Simulation summary

PbGe₄ [I4̄m2, tetragonal] by r2SCAN (remark: doubtful) → near-Fermi-level density of states (DOS, window half-width ≈ 0.2 eV) 0.074 states/eV per atom
mawbyite (H₂PbFe₂As₂O₁₀) by revPBE → magnetic moment 0.58 μB/atom
AlInP₂ [P4/mmm, tetragonal] by r2SCAN (remark: doubtful) → average Fermi velocity 5.386 10⁵ m/s
TiCrCo₄ [F4̄3m, cubic], biaxially strained by -2.25% in the (001) plane by MACE-MPA-0 (machine-learned potential) → V/N 12.0 Å3/atom
Ta3WMo4N4 [P4mm], -1.5% biaxial strain in the (001) plane by PBEsol → strain along the (001) plane normal 1.359 %
HfMo₂WN₂ [P4mm, tetragonal] by PET-OMat-S (machine-learned potential) → softest optical mode frequency at q = 0 (negative if unstable) 103.0 cm-1
Ruddlesden-Popper strontium orthotitanate [I4/mmm, tetragonal], +1% uniaxial deformation along [100] by LDA → strain energy 0.942 meV atom⁻¹, uniaxial stress (tension positive) 2.454 GPa
TiTaSiGe [Pmmm] by PBE → length of lattice vector a 3.615 angstrom, b-axis lattice constant 4.663 angstrom, cell parameter along the c axis 7.575 angstrom, mass density 8.571 g/cm^3, mean nearest-neighbour (NN) spacing 2.603 angstrom, shortest Ge nearest-neighbour distance 2.586 angstrom
Hf₂ZrC₃ [I4/mmm, tetragonal] by LDA → theoretical E_gap 0.00 eV
Ag₂LiScCl₆ [Fm3̄m, cubic], under an applied pressure of 4.5 GPa by PBE → hole effective mass (harmonic mean over directions) 1.262 m_0
Al4PAs2Sb [Pmm2], +0.8% uniaxial strain along [100] by PET-MAD-S 1.6 (machine-learned potential) → V/N 23.9 Å3/atom
TiTaNbN₃ [Pmm2, orthorhombic], -2% uniaxial deformation along [001] by PBEsol → maximum distance from Ta to its first-shell neighbors 2.193 angstrom, average transverse strain 0.482 %
rhombohedral BiAlO₃ [R3c, rhombohedral], biaxially strained by -2.25% in the (0001) plane by PBEsol → theoretical minimum direct energy gap 2.847 eV
Ge₂HfNbO₆ [P4/mmm, tetragonal] by MACE-MPA-0 (machine-learned potential) → softest optical mode frequency at q = 0 (negative if unstable) -295.3 cm-1
YMn2SbO6 [R3] by PBE+U → magnetic moment 0.00 μB/atom
SiO2 [Fd-3m], -1.2% uniaxial strain along [001] by PBE+D3(BJ) → strain energy 0.578 meV atom⁻¹, uniaxial stress (tension positive) -0.866 GPa
WHfSe₂Te₂ [P6̄m2, hexagonal], keeping the WMoSe₂Te₂ lattice by LDA → near-Fermi-level density of states (DOS, window half-width ≈ 0.2 eV) 0.678 states/eV per atom
Pb₄Nb₂O₉ [P3̄m1, trigonal] by SCAN (remark: doubtful: it includes the strain energy of another functional's geometry) → formation energy -1.99 eV per atom
YTlO₃ [R32, rhombohedral] by PBEsol → formation energy -2.13 eV per atom
paraelectric lithium tantalate by LDA → theoretical E_gap 3.17 eV; vs expt.: LiTaO3 (R3c): band gap 4.7 eV
rutile vanadium dioxide by LDA → near-Fermi-level density of states (DOS, window half-width ≈ 0.2 eV) 0.789 states/eV per atom, shear modulus (VRH average) 123.5 GPa, E_VRH 322.7 GPa, elastic stiffness constant C11 358.7 GPa, elastic stiffness constant C12 275.7 GPa, elastic stiffness constant C13 195.0 GPa
Sb [Pm-3m] by PBE → near-Fermi-level density of states (DOS, window half-width ≈ 0.2 eV) 0.500 states/eV per atom, average Fermi velocity 15.60 10⁵ m/s
AlN (aluminum nitride) [P6₃/mmc, hexagonal], initially NiAs-type by PBEsol → energy relative to wurtzite 268.9 meV atom⁻¹
TiNbGe4 [F222], at 5 GPa by SCAN → near-Fermi-level density of states (DOS, window half-width ≈ 0.2 eV) 0.300 states/eV per atom
Al2PAs [R3m], -1.2% biaxial strain in the (11-20) plane by PET-OMAD-S+D3(BJ) (machine-learned potential) → strain energy 2.822 meV atom⁻¹, mean in-plane stress (negative in compression) -1.815 GPa
WMoS₄ [P6̄m2, hexagonal] by PBE+D3(BJ) → static relative permittivity 12.3
vacancy-ordered double perovskite cesium hexachloroplumbate(IV) [Fm3̄m, cubic] by PBE → formation energy -1.38 eV per atom
Ga₃P₂Bi [I4̄m2, tetragonal] by PBE → formation energy -0.17 eV per atom
InGaSeTe [R3m, rhombohedral], +3% biaxial strain in (0001), no Poisson relaxation by PET-OMAD-S+D3(BJ) (machine-learned potential) (remark: without LO-TO splitting) → highest optical phonon frequency at Γ 244 cm-1
MgZnO₂ [R3m, rhombohedral] by AM05 → V/N 12.0 Å3/atom
KO₃Br [R3m, rhombohedral], +2.4% uniaxial deformation along [11̄00] by PBE (remark: without LO-TO splitting) → highest optical phonon frequency at Γ 758 cm-1
SnBr₄ (tin(IV) bromide) [P2₁/c, monoclinic], under an applied pressure of 2 GPa by rev-vdW-DF2 → hole effective mass (harmonic mean over directions) 0.865 m_0